amorphous Si₃N₄ with surface densities of 4.3 NH₂ and 4.3 NH per nm², reaction N-[C2H6ClSi]* + HfCl4 → N-HfCl3* + [C2H6ClSi]Cl at a full inhibitor layer of dichlorodimethylsilane (bound by SiMe2Cl2 + H* → SiC2H6Cl* + HCl; 2.6 per nm²), less one molecule per cell,, in-plane cell area 1.16 nm² by r2SCAN+rVV10 (remark: an unconfirmed saddle; one patch of a glass that a learned potential made; the slab has a lower form) => partial charge of the reacting N atom at the transition state from Bader analysis -1.84 e, partial charge of the reacting Si atom at the transition state from Bader analysis 2.83 e, partial charge of the reacting Hf atom at the transition state from Bader analysis 2.51 e, partial charge of the reacting Cl atom at the transition state from Bader analysis -0.67 e
polar orthorhombic (Pca21) HfO2 with uncompensated vacancies on 1.56% of the O sites, (111) film at 0% biaxial strain, Hf32O63 cell, single domain, axis 1 the long one and 3 along the polarization as counted from fluorite by r2SCAN+rVV10 (remark: not checked against measurements) => piezoelectric charge constant d33,f of a clamped film, perpendicular to the film plane -1.64 pm/V
quartz (silica) (P3₂21, No. 154), Fe replacing Si, charge -1, spin 5/2, about C2 symmetry, nucleus: Si with 4 O at 1.58 to 1.63 Å, 3.15 Å from the atom with the most spin, mean of 2 alike by DD-PBE0 on HSE06 geometries => net spin within the atom's Voronoi cell 0.011 electrons
oxygen interstitial in low-density a-InGaZnO₄ with a density of 5.53 g cm⁻³, at a site where it rests at charge 0 as a peroxide ion, with O bonded to Zn at 2.00 Å, Ga at 2.05 Å, In at 2.38 Å, and O bonded to Zn at 1.97 Å, Zn at 2.11 Å by HSE06 (relaxed in HSE06) (remark: a learned potential made the glass; not checked against measurements, and a related check on crystals missed; one site in one model) => acceptor level (-/0) below Ec 0.74 eV, acceptor ionization energy (-/0) 1.93 eV
splitting of surface-bound HfHN into surface-bound HfH and one nitrogen adatom on the hafnium/nitrogen-terminated (100) face of HfN by RPBE//rev-vdW-DF2 (remark: this method puts whole depositions too far uphill; the program warned about an electronic state) => surface reaction energy ΔE, each adsorbate in its own cell 2.86 eV
the aqueous equilibrium [AuCl3(H2O)] ⇌ [AuCl3(OH)]⁻ + H⁺ by ωB97M-V/C-PCM//B3LYP-D4 with no outer waters and a literature proton hydration energy (remark: the same calculation in ωB97M-V/SMD missed its lab check) => dissociation constant (pKa, 25 °C) -6.5
fluorinated monoclinic HfO2(-111), with 18.3 F per nm², ligand transfer F* + Al(CH3)3 → CH3* + AlF(CH3)2, which hands CH3 to a top Hf atom (originally bonded to 5 F and 3 O), 1.31 nm² cell by transition-state theory on rev-vdW-DF2//r2SCAN+rVV10 (remark: r2SCAN+rVV10 missed its lab check on barriers; a higher saddle may lie on the way; the products lie above the transition state; the starting site has a lower form; the surface is metastable, as it has a lower form) => base-10 logarithm of the forward rate per unoccupied site in s⁻¹, from the gas at 1 Torr, 150 °C 1.2, base-10 logarithm of the forward rate per unoccupied site in s⁻¹, from the gas at 1 Torr, 250 °C 0.8, base-10 logarithm of the forward rate per unoccupied site in s⁻¹, from the gas at 1 Torr, 350 °C 0.6, log10 of the kinetic constant in s⁻¹ for the adsorbed molecule passing over the barrier at 150 °C 7.1, log10 of the kinetic constant in s⁻¹ for the adsorbed molecule passing over the barrier at 250 °C 8.0, log10 of the kinetic constant in s⁻¹ for the adsorbed molecule passing over the barrier at 350 °C 8.5
Sc interstitial in a-SiO₂, Fermi energy at midgap by PBEsol on r2SCAN geometries (remark: not checked against measurements; a learned potential made the glass) => energetically favored charge state 1 e
a 2-atom Pt cluster on a free monolayer of MoS2, with one top S in 16 missing, lowest form found, unreacted with the surface by HSE06+D3(BJ)//r2SCAN+rVV10 (remark: the same calculation in r2SCAN+rVV10 missed its lab check; each separated part has a vacancy of its own; a much lower form may have been missed; the flat form isn't level) => energy per atom to break the cluster up completely into isolated adatoms on the surface -1.28 eV, energy cost of splitting off one atom as an isolated adatom -2.56 eV
C54 titanium disilicide (Fddd, No. 70), interstitial O, lowest-energy state along the hop path by r²SCAN (remark: a rival form or path lies close; not checked against measurements) => lowest eigenvalue of the elastic dipole tensor (positive for lattice expansion) 1.8 eV, intermediate eigenvalue of the elastic dipole tensor (positive for lattice expansion) 8.8 eV, highest principal component of the elastic dipole tensor, P_max (positive for expansion of the host) 16.0 eV
the gas-phase reaction GaMe2(nBu) → GaHMe2 + C4H8, C4H8: 1-butene by transition-state theory on PBE0-D3(BJ) (remark: not checked against measurements) => common logarithm of the unimolecular rate coefficient in the high-pressure limit (s⁻¹), 200 °C -1.9, common logarithm of the unimolecular rate coefficient in the high-pressure limit (s⁻¹), 300 °C 0.8, common logarithm of the unimolecular rate coefficient in the high-pressure limit (s⁻¹), 400 °C 2.7
slab model of the tetragonal Hf₀.₅Zr₀.₅O₂ (001) surface (P42/nmc, free-standing, 6 cation layers), indexing cell: 3.6 × 3.6 × 5.2 Å, cation order: alternating Hf/Zr planes, H₂O coverage: 4 per 26 Å² cell on each face by HSE06 on r2SCAN+rVV10 geometries (remark: not checked against measurements; the film left that phase as it relaxed, and what it became depends on the search; some molecules are loosely bound and turn easily; sensitive to the arrangement of H) => size of the vacuum-level shift from one face to the other 0.00 eV